Simulation summary

Crystal  Space group  Case  Method  Remark  Result
orthorhombic WMo2  Fmmm  (010) facet, thickness t = 6.7 Å  DFT (PBEsol)  -  density of states within about 0.2 eV of the Fermi level 0.896 states/eV per atom
orthorhombic TiRuSi  Pnma  (001) facet, thickness t = 10.9 Å  DFT (PBE)  -  density of states within about 0.2 eV of the Fermi level 0.903 states/eV per atom
monoclinic TaSnSe4  P2/m  -  optB88-vdW  -  density of states within about 0.2 eV of the Fermi level 0.444 states/eV per atom
vulcanite (CuTe)  -  2D sheet, 1 ML  PBEsol+D3(BJ)  -  density of states within about 0.2 eV of the Fermi level 0.316 states/eV per atom
ZrTaMo  Cmmm  (010) surface, 20.8 Å film  DFT (PBE)  -  density of states within about 0.2 eV of the Fermi level 1.269 states/eV per atom
AgTaS3  Cmcm  -  rev-vdW-DF2  doubtful  density of states within about 0.2 eV of the Fermi level 0.031 states/eV per atom
trigonal ZrTi2C3  P-3m1  (10-10) facet, thickness t = 8.2 Å  r2SCAN meta-GGA  -  density of states within about 0.2 eV of the Fermi level 0.596 states/eV per atom
pyrite-type PdSe2  -  (001) facet, thickness t = 12.5 Å  DFT (PBEsol)  -  density of states within about 0.2 eV of the Fermi level 0.467 states/eV per atom
inverse Heusler Mn2RuSi  -  (110) facet, thickness t = 4.1 Å  DFT (PBE)  -  density of states within about 0.2 eV of the Fermi level 0.699 states/eV per atom; spin polarisation near the Fermi level -22.50 %; largest spin moment on one atom 3.803 μB
cubic TiNbRu2  Fm-3m  (110) facet, thickness t = 6.6 Å  DFT-LDA  -  density of states within about 0.2 eV of the Fermi level 0.713 states/eV per atom
B2 MnPd  -  (110) facet, thickness t = 8.7 Å  LDA (VWN)  not the ground state  density of states within about 0.2 eV of the Fermi level 0.573 states/eV per atom; spin polarisation near the Fermi level -43.80 %; largest spin moment on one atom 3.968 μB
Ti2O  -  (10-10) film, about 10 Å thick, with Ag for the outermost Ti  DFT (PBE)  -  density of states within about 0.2 eV of the Fermi level 0.771 states/eV per atom
cubic Al2Ru  Fm-3m  -  DFT-LDA  -  density of states within about 0.2 eV of the Fermi level 0.397 states/eV per atom; mean Fermi velocity 7.840 10⁵ m/s
TiVO4  Cmmm  (010) surface, 9.9 Å film  vdW-DF2  -  density of states within about 0.2 eV of the Fermi level 0.333 states/eV per atom; spin polarisation near the Fermi level 99.99 %; largest spin moment on one atom 1.359 μB
trigonal GaAlNAs  P3m1  -  PBE+D3(BJ)  -  density of states within about 0.2 eV of the Fermi level 0.136 states/eV per atom
orthorhombic IrWO5  Amm2  (010) facet, thickness t = 5.9 Å  DFT (PBEsol)  -  density of states within about 0.2 eV of the Fermi level 0.415 states/eV per atom